| compound | space group | method | total magnetic moment per atom [μB/atom] |
|---|---|---|---|
| Bi₂SeS₂ | R3m, rhombohedral | r2SCAN+D4 | 0.0 |